Computed values

According to r2SCAN, CaRhAl4Si2 [P4/mmm] has a volume of 17.8 Å³ per atom.
At the PBEsol level, LaYMo2B2N2 [P4mm] shows a bulk modulus of 186 GPa.
At the HSE06 level, Pd7Zn [Fm-3m] shows a lowest optical phonon at the zone centre (negative if imaginary) of 82.09 cm⁻¹.
According to PBEsol, Ta2MoVC4 [Pmm2] has a lattice constant a of 2.950 Å, a lattice constant b of 5.603 Å, a lattice constant c of 5.073 Å, a density of 11.03 g/cm³ and a mean distance to the nearest neighbour of 2.171 Å.
At the PBEsol level, VFeF6 [R-3] (ε_biax = +2% in the (0001) plane) (remark: without LO-TO splitting) shows a highest zone-center phonon of 566 cm⁻¹.
According to B3PW91, Hg3AsClI2 [Pm] has a calculated smallest direct gap of 1.301 eV.
According to PBEsol, Zr5Co4Cu [P4/mmm] has a bulk modulus of 158 GPa.
At the SevenNet-l3i5 (machine-learned potential) level, Ba3MoO6 [C2/m] ((001)-plane biaxial strain: +1.5%, cell clamped out of plane) shows an energy relative to the unstrained cell of 4.462 meV/atom and a mean in-plane stress, positive in tension of 2.610 GPa.
At the r2SCAN level, CoCuTi2 [Imm2] shows a transverse speed of sound in a polycrystal of 2.169 km/s and an elastic Debye temperature of 306.7 K.
According to HSE06+BSE, wurtsalt ZnZrN2 [P3m1] (-1.5% biaxial strain in the (0001) plane) has a refractive index at 589 nm with excitons of 3.027.
At the PBEsol level, Rb2CdZnF6 [Fm-3m] shows an electron effective mass of 0.42 electron masses.
At the HSE06+D3(BJ) level, VB2F8 [C2/m] shows a volume of 12.7 Å³ per atom.